DFT-r2SCAN gives the (102) facet of orthorhombic BaMg2Bi2 (#62) a surface energy γ of 0.54 J/m². DFT-r2SCAN predicts that the (512) facet of monoclinic HfTi2Nb4Mo (#12) has a surface energy γ of 2.16 J/m². r²SCAN+rVV10 predicts that the (100) facet of monoclinic Rb2CdSiTe4 (#5) has a surface energy γ of 0.26 J/m². r²SCAN+rVV10 gives the (2-1-13) facet of rhombohedral Sr4Ga8Ge15 (#146) (remark: perhaps lowered by a distortion) a surface energy γ of 0.96 J/m². r²SCAN+rVV10 gives the (0001) facet of rhombohedral ZnGaAl2 (#160) a surface energy γ of 0.80 J/m². r²SCAN+rVV10 predicts that the (11-2) facet of monoclinic Na2InAlSn4 (#9) (remark: perhaps lowered by a distortion) has a surface energy γ of 0.66 J/m². DFT-r2SCAN predicts that the (100) facet of tetragonal iron tetraboride (FeB4) (#137) (NSP calculation) has a surface energy γ of 1.86 J/m². DFT-r2SCAN gives the (11-20) surface of TaNb6Al (R-3m) a surface energy γ of 2.27 J/m². r²SCAN+rVV10 predicts that the (110) facet of tetragonal ZnIn2SnAs4 (#82) (remark: may be polar) has a surface energy γ of 0.78 J/m². r²SCAN+rVV10 gives the (35-1) facet of monoclinic Zr10Ir9AuGe2Sb8 (#8) (remark: may be polar) a surface energy γ of 2.02 J/m². DFT-r2SCAN gives the (100) facet of cubic ThCoSb (#216) (NSP calculation) (remark: may be polar) a surface energy γ of 1.24 J/m². DFT-r2SCAN gives the (112) surface of ErPd5As (P4/mmm) a surface energy γ of 1.35 J/m². DFT-r2SCAN predicts that the (310) surface of CdZnI4 (P-43n) has a surface energy γ of 0.15 J/m². r²SCAN+rVV10 predicts that the (11-1) facet of monoclinic SbClF6 (#12) has a surface energy γ of 0.12 J/m². DFT-r2SCAN gives the (2-1-13) facet of rhombohedral Hf3CN (#148) a surface energy γ of 2.14 J/m². DFT-r2SCAN predicts that the (110) facet of tetragonal ZnAl2SnN4 (#121) has a surface energy γ of 2.09 J/m².